scalar-relativistic PBE0 run on an isolated pair of neutral B and Tc atoms, lowest electronic state found, relative to the separate atoms (remark: not checked against measurements) finished: interatomic potential energy U(r) at r = 1.5 Å = -2.917 eV
scalar-relativistic r2SCAN run on C–F pair (neutral atoms, isolated), lowest electronic state found, relative to the separated-atom limit (remark: not checked against measurements) finished: interatomic potential energy U(r) at r = 0.25 Å = 839.9 eV, interatomic potential energy U(r) at r = 0.3 Å = 584.0 eV, interatomic potential energy U(r) at r = 0.35 Å = 420.7 eV, interatomic potential energy U(r) at r = 0.4 Å = 301.3 eV, interatomic potential energy U(r) at r = 0.45 Å = 214.0 eV, interatomic potential energy U(r) at r = 0.5 Å = 150.8 eV
scalar-relativistic CCSD(T) run on Al–Ba pair (neutral atoms, isolated), lowest electronic state found, relative to the separated-atom limit (remark: not checked against measurements; less sure, as one determinant describes the pair poorly) finished: interatomic potential energy U(r) at r = 0.45 Å = 1785.5 eV
scalar-relativistic LDA run on an isolated pair of neutral N and Se atoms, lowest electronic state found, relative to the separate atoms (remark: not checked against measurements) finished: interatomic potential energy U(r) at r = 0.4 Å = 949.7 eV, interatomic potential energy U(r) at r = 0.45 Å = 678.6 eV, interatomic potential energy U(r) at r = 0.5 Å = 496.7 eV, interatomic potential energy U(r) at r = 0.6 Å = 283.1 eV, interatomic potential energy U(r) at r = 0.7 Å = 170.9 eV, interatomic potential energy U(r) at r = 0.8 Å = 103.4 eV